Simulation summary

Task: estimate the GGA-PBE result for ω-Ti (biaxial ε∥ = +3%, (101̄0) plane).
Answer: cell parameter along the c axis 2.916 angstrom, mass density 4.457 g/cm³, nearest-neighbor distance averaged over all atoms 2.695 angstrom, shortest center-to-vertex distance in the Ti coordination polyhedron 2.584 angstrom, distance from Ti to its farthest first-shell neighbor 3.059 angstrom and lattice strain Δd/d0 of the (101̄0) planes -1.957 %
When unstrained Ti (hexagonal, P63/mmc) is measured, the density is 4.54 g/cm³. When unstrained Ti (ω, P6/mmm) is measured, a = 4.625, c = 2.813 Å.

Task: estimate the PET-OMAD-S (machine-learned potential) result for ordered PdGe₀.₅Si₀.₅ (space group #4) (biaxial ε∥ = -1.5%, (100) plane) (remark: doubtful: it relaxed to a cell whose proportions differ from the given one's by over 8%).
Answer: atomic volume 15 Å³/atom

Q: What does MACE-MPA-0 (machine-learned potential) give for CoAgAl (space group I4mm)?
A: The atomic volume is 14 Å³/atom.

Q: What does r²SCAN give for CsNS (space group #38)?
A: The theoretical VBM–CBM gap is 0.0 eV.